Formula  Space group  System  Method  Remark  Formation enthalpy [eV]
LiSnCl₃ (lithium tin chloride)  R3c  Li_Sn (q = 0), 30-atom cell, from the pure elements  GGA-PBEsol  doubtful: it includes the strain energy of another functional's geometry  -0.25
InBP₂  R3m  v_In (q = 0), 28-atom cell, from the pure elements  r2SCAN+rVV10  -  0.58
hexagonal Laves phase HfAl₂  -  Al_Hf (q = 0), 36-atom cell, Hf-rich  r2SCAN meta-GGA  -  2.88
ordered Si₀.₅Ge₀.₂₅Sn₀.₂₅  P3m1  Ge_Si (q = 0) (next to 1 Ge and 3 Si), 36-atom cell, from the pure elements  GGA-PBE  -  -0.09
intermetallic SrRuBi₂  C2/m  v_Ru (q = 0), 32-atom cell, from the pure elements  AM05  doubtful  -0.50
Sn3SiGe4  P3m1  neutral Ge vacancy (site 2 of 4), 32-atom cell, from the pure elements  r2SCAN+rVV10  doubtful: it includes the strain energy of another functional's geometry  2.01
InAlAsSb  R3m  As_Sb (q = 0), 28-atom cell, from the pure elements  PET-OMat-S (machine-learned potential)  -  -0.42
LaRu₂As₂ (lanthanum ruthenium arsenide)  I4/mmm  Ruᵢ (q = 0), 25-atom cell, from the pure elements  r2SCAN meta-GGA  -  1.92
CoV2O6  C2/m  neutral F interstitial, 27-atom cell, from the pure elements  GGA-PBEsol  doubtful  -1.47
Zr₄Ru₂N (zirconium ruthenium nitride)  Fd-3m  Ruᵢ (q = 0), 28-atom cell, from the pure elements  r2SCAN meta-GGA  -  4.84
ordered Ta₀.₅Nb₀.₅N  P-6m2  v_N (q = 0) (next to 6 Ta), 32-atom cell, from the pure elements  PET-OMAD-S (machine-learned potential)  -  4.28
YGaO₃ (yttrium gallium oxide)  R32  Ga_Y (q = 0), 40-atom cell, from the pure elements  GGA-PBEsol  -  3.80
MoNiP (molybdenum nickel phosphide)  P-62m  P_Mo (q = 0), 27-atom cell, from the pure elements  GGA-PBEsol  -  2.19
WMoSe2Te2  P-6m2  neutral W interstitial, 24-atom cell, from the pure elements  r2SCAN meta-GGA  doubtful: it includes the strain energy of another functional's geometry  4.56
InGa₆AlN₈ (indium gallium aluminum nitride)  P-42m  v_Ga (q = 0) (site 1 of 3), 32-atom cell, from the pure elements  PET-OMat-S (machine-learned potential)  -  6.93
ordered Ge₀.₄Si₀.₆C  R3m  v_Si (q = 0) (site 1 of 3), 40-atom cell, from the pure elements  GGA-PBEsol  -  5.94
InLiO (indium lithium oxide)  P4/mmm  v_O (q = 0), under -1.5% of biaxial strain in the (001) plane (on the ordered crystal's own axes), 24-atom cell, from the pure elements  SCAN  -  2.01
Sr₂CrO₄Cl  Pbcm  v_O (q = 0) (site 2 of 2), 32-atom cell, from the pure elements  GGA-PBEsol  -  4.57
Pt₃ZnO₆ (platinum zinc oxide)  Cmmm  Hᵢ (q = 0), 30-atom cell, from the pure elements  SevenNet-l3i5 (machine-learned potential)  -  0.83
rutile (TiO₂)  -  v_Ti (q = 0), 24-atom cell, O-rich  MACE-MPA-0+D3(BJ) (machine-learned potential)  -  5.25
FeSi-type AlPt  -  v_Al (q = 0), 32-atom cell, Pt-rich  GGA-PBEsol  -  1.16
CdHgSTe  P3m1  v_S (q = 0), 36-atom cell, from the pure elements  PET-OMat-S+D3(BJ) (machine-learned potential)  -  2.27
GeSiN2O  Cm  neutral Ge vacancy, 30-atom cell, from the pure elements  GGA-PBEsol  -  10.27
In₃Ga₂P₃As₂  Cm  v_Ga (q = 0) (next to 3 As and 1 P), 30-atom cell, from the pure elements  DFT-LDA  doubtful: it includes the strain energy of another functional's geometry  3.79
cubic SrTiO₃  Pm-3m  v_O (q = 0), 40-atom cell, from the pure elements  GGA-PBEsol  -  5.37
Hf₂Ti₂CN₃  R3m  v_C (q = 0), 32-atom cell, from the pure elements  DFT-LDA  doubtful: it includes the strain energy of another functional's geometry  1.65
W₂V₂S₅Te₃  Cm  Va_V (q = 0) (site 2 of 2), 24-atom cell, from the pure elements  SevenNet-0 (machine-learned potential)  doubtful: it includes the strain energy of another functional's geometry  3.06
HfGeSi2O8  Pmm2  neutral H interstitial, 24-atom cell, from the pure elements  revPBE  doubtful: it includes the strain energy of another functional's geometry  2.25
ordered InAs₀.₅Sb₀.₅  P3m1  Sb_In (q = 0) (next to 1 As and 3 Sb), 36-atom cell, from the pure elements  SevenNet-l3i5 (machine-learned potential)  -  1.16
ordered W₀.₅Mo₀.₅Se₂  P-6m2  v_Mo (q = 0), under +0.75% of biaxial strain in the (0001) plane, 24-atom cell, from the pure elements  PBE+D3(BJ)  -  5.31
intermetallic IrCoCuAl₃  P4mm  v_Cu (q = 0), 24-atom cell, from the pure elements  r2SCAN meta-GGA  -  0.58
LaRu2Al2B  P4/mmm  neutral Ru-on-Al antisite, 24-atom cell, from the pure elements  GGA-PBE  -  2.28